solid Ga2(C4H7O3)2(Me)4 (C4H7O3 has SMILES COC(=O)C(C)[O-]) (crystalline molecular solid of P21 symmetry, 2 formula units per primitive unit cell) was studied in rev-vdW-DF2, where its mean bond length ⟨d(Ga–O)⟩ equals 2.019 Å, its mean bond length ⟨d(Ga–C)⟩ equals 1.974 Å, its shortest H···H contact between neighboring molecules equals 2.16 Å, its closest intermolecular C···H contact equals 2.77 Å, its shortest C···C contact between neighboring molecules equals 3.40 Å and its closest intermolecular Ga···C contact equals 3.95 Å.